DFT results

r²SCAN+rVV10 gives the reaction B-O + CH3OH → B-OCH3 + H-O of one molecule with one B-O bond in borophosphosilicate glass with three B and two P to 14 Si (modelled as Si28B6P4O75) (at one 1.35 Å bond picked as typical, with the attacked B bonded to 3 O, and the leaving O to 1 B and 1 Si at an angle of 149° to the bond, in the product) (remark: the glass is a bond-switching model; the attacked bond doesn't fully break) a B–O distance for the scissile bond (attacked to departing atom) of 1.64 Å, a B(attacked)–O(molecule) distance of 1.42 Å, a distance between the attacking molecule's oxygen and the transferring hydrogen of 3.29 Å and a distance d(O–H) between the leaving and transferred atoms of 1.01 Å.